Calculated properties

| Formula | Space group | Case | Method | δIS (Np, rel. to NpAl2) [mm/s] |
|---|---|---|---|---|
| Cs3NpSn2Te6 | C2/m | 237Np Mössbauer spectrum | r2SCAN+rVV10 | 3 |
| K2NpPuN4 | P2/m | 237Np Mössbauer spectrum | r2SCAN meta-GGA | -41 |
| Rb2CaNpO4 | P2/m, #10 | 237Np Mössbauer spectrum | r2SCAN meta-GGA | -7 |
| Mg2ZnNpO6 | R3 | 237Np Mössbauer spectrum | r2SCAN meta-GGA | -62 |